DFT results

We ran hybrid DFT (HSE06) on a substitutional Hg impurity at the Al site (Hg_Al) (site 1 of 2) in Ga₃Al₂N₄P in No. 8 (1 of 6 replaced) and found that its computed widest DOS gap near the Fermi level EF is 0.555 eV and its computed HOMO-LUMO energy gap ΔEHL is 0.000 eV.
We ran HISS+SOC on chalcopyrite magnesium germanium phosphide and found that its computed widest DOS gap near the Fermi level EF is 2.361 eV and its computed HOMO-LUMO energy gap ΔEHL is 2.361 eV. In the lab, MgGeP2 (sphalerite, F-43m) shows a band gap of 2.0 eV.
When a substitutional Al impurity at the Cd site (Al_Cd) in Mg₄CdZnS₆ in No. 10 (1 of 4 replaced) is calculated with DFT-PBEsol, the computed widest DOS gap near the Fermi level EF is 1.483 eV and the computed HOMO-LUMO energy gap ΔEHL is 0.000 eV.
When CaSn₂O₄ in No. 74 is calculated with DD-r2SCANH, the computed widest DOS gap near the Fermi level EF is 3.164 eV and the computed HOMO-LUMO energy gap ΔEHL is 3.164 eV.
We ran RS-DDH on a neutral vacancy on the Ce sublattice (V_Ce) in ceria (CeO₂) in No. 225 (calculated in a cell of 48 atoms) and found that its computed widest DOS gap near the Fermi level EF is 1.888 eV, its computed HOMO-LUMO energy gap ΔEHL is 0.573 eV, its total spin magnetic moment of the cell is 4 μ_B and its largest local spin magnetic moment μ_spin is 0.462 μ_B. In the lab, undoped CeO2 (Fm-3m) shows a band gap of 3.2 eV (bulk).
When S substituting for O in BaBi2O6 in P-31m (1 in 18) is calculated with hybrid DFT (HSE06), the computed widest DOS gap near the Fermi level EF is 2.090 eV and the computed HOMO-LUMO energy gap ΔEHL is 2.090 eV. When undoped BaBi2O6 (P-31m) is measured, the optical gap is 1.93 eV (diffuse reflectance).
We ran hybrid DFT (HSE06) on K₃BiO₄ in No. 2 and found that its computed widest DOS gap near the Fermi level EF is 3.029 eV and its computed HOMO-LUMO energy gap ΔEHL is 3.029 eV.
We ran DFT (r2SCAN) on a substitutional Re impurity at the Si site (Re_Si) in zinc silicate-II (1 of 4 replaced) and found that its computed widest DOS gap near the Fermi level EF is 2.892 eV and its computed HOMO-LUMO energy gap ΔEHL is 0.000 eV. Experimentally, undoped Zn2SiO4 (willemite, R-3) has a band gap of 5.4 eV.